First-principles data

crystal  symmetry  system  theory  work function Φ [eV]
Ag3Cu  R-3m  (11-20) surface, 4.2 Å film  r²SCAN  4.21